Formula, System, Method, Remark, Initial-state ⟨EB(defect) − EB(no defect)⟩ for the O 1s level of the same atoms [eV]
InGaZnO4 quenched into the amorphous state at 270 K ps⁻¹, "12 non-hydroxyl O atoms (those within 4 Å of the defect) at interstitial H (charge -1; as a hydroxyl; nearest metals In at 2.5 Å, In at 2.5 Å, In at 2.8 Å, Zn at 2.8 Å and In at 3.0 Å)", r²SCAN, "not checked against measurements; a learned potential made the glass; metals trap two of the electrons, and in HSE06 such forms are almost never as stable as charge +1; without the cell's charged background, about 0.2 eV higher per unit of positive charge", -0.20